## In3AlP4 (I212121)
PET-OMat-S (machine-learned potential) results
energy relative to the P-4m2 order: -6.994 meV/atom

## MnSnO3 (No. 161), under biaxial strain of +1% in the (0001) plane
rigid-ion Morse (force field) results
energy relative to the unstrained cell: 2.080 meV/atom
mean in-plane stress, positive in tension: 2.815 GPa